{"formula": "VWRu", "sg": "P4/nmm", "case": "(100)-oriented surface, slab thickness = 7.6 Å", "xc": "GGA-PBEsol", "DOS near EF (about ±0.2 eV) [states/eV per atom]": 0.969}
{"formula": "SrGeF", "sg": "C2/m", "xc": "r²SCAN", "average volume per atom [A^3/atom]": 20.9}
{"formula": "WPd2Ag", "sg": "P4/mmm", "case": "(110)-oriented surface, slab thickness = 5.9 Å", "xc": "r2SCAN+D3(BJ)-ATM", "surface formation energy [J m⁻²]": 2.19}
{"formula": "La2NBi", "sg": "P4/nmm", "case": "(100) surface, 4.8 Å film", "xc": "GGA-PBEsol", "ionization potential [eV]": 3.07}
{"formula": "HfTiAl2", "sg": "P4/mmm", "case": "Na replacing Hf (Na_{Hf}), sublattice concentration 1/8", "xc": "BEEF-vdW", "DOS near EF (about ±0.4 eV) [states/eV per atom]": 0.815}
{"formula": "Pb2Sn2S3Se", "sg": "R-3m", "xc": "r²SCAN", "lattice constant a [angstrom]": 4.204, "c [angstrom]": 41.21, "mass density [g/cm^3]": 6.532, "mean NN distance [angstrom]": 2.954, "separation of the closest pair of atoms [angstrom]": 2.920}
{"formula": "BaZnBiSb", "sg": "C2/m", "xc": "r²SCAN", "DOS near EF (about ±0.4 eV) [states/eV per atom]": 0.194}
{"formula": "PdAu2Sn6", "case": "(100) film, about 10 Å thick (on the ordered crystal's own axes), with In for the outermost Sn", "xc": "LDA", "electron work function [eV]": 4.31}
{"formula": "Rb2SrSn2Se4", "sg": "C2/m", "case": "(010) surface, 8.4 Å film", "xc": "r²SCAN", "CBM depth below vacuum [eV]": 2.68}
{"formula": "CsLiCdO2", "sg": "P-1", "case": "(010)-oriented surface, slab thickness = 11.2 Å", "xc": "GGA-PBEsol", "CBM depth below vacuum [eV]": 2.38}
{"formula": "Cu2ZnSnS4", "sg": "I-4", "case": "Ta replacing Zn (Ta_{Zn}), sublattice concentration 1/5", "xc": "r²SCAN", "lattice constant a [angstrom]": 5.417, "c [angstrom]": 11.02, "average nearest-neighbor distance at the 4-coordinate dopant site [angstrom]": 2.316, "relative change in volume per atom [%]": 1.953}
{"formula": "BeP2", "sg": "P4_12_12", "case": "(001)-oriented surface, slab thickness = 17.0 Å", "xc": "MS2", "CBM depth below vacuum [eV]": 3.91}
{"formula": "CsCuSe4", "sg": "P2_12_12_1", "case": "neutral Se vacancy (V_{Se}) (next to 2 Cu and 1 Se), 48-site supercell", "xc": "HSEsol", "calculated largest gap near EF [eV]": 1.626, "calculated gap between the highest occupied and lowest unoccupied levels [eV]": 1.626}
{"formula": "WRhPt", "sg": "I4mm", "xc": "MS-PBEl", "remark": "doubtful: it includes the strain energy of another functional's geometry", "formation energy from the elements [eV per atom]": -0.27}
{"formula": "PbZr3O7", "sg": "P21/m", "case": "P substituting for O (site 6 of 7), 1 in 28", "xc": "HSE", "remark": "doubtful: it includes the strain energy of another functional's geometry", "substitutional energy [eV]": 7.98}
{"formula": "Mg3Pd4Al2", "sg": "P-3m1", "xc": "GGA-PBEsol", "DOS near EF (about ±0.2 eV) [states/eV per atom]": 0.375}